First-principles data

With TM, we obtain for Ni substituting for Ta (site 2 of 2) in 4Hb-TaSe2 in P63/mmc (1 in 12) (remark: doubtful: it includes the strain energy of another functional's geometry) a substitutional energy of 3.04 eV.